* Pd₉Fe₂Hf (P3̄m1, #164): optB88-vdW (remark: not the ground state; doubtful: it includes the strain energy of another functional's geometry) energy of mixing from FePd3 and HfPd3 in the Pm-3m structure 9.744 meV/atom